Calculated properties

PBE0-D3(BJ) gives the gas-phase reaction BCl3(AsH3) → BCl3 + AsH3 a B-As distance to the leaving ligand in the reactant of 2.153 Å, a total Wiberg-Mayer bond order to the leaving ligand of 0.74, a relaxed force constant of the bond that breaks of 70 N/m, a Bader charge on the leaving ligand in the reactant of 0.28 e and an electronic dissociation energy to unrelaxed fragments of 104 kJ/mol.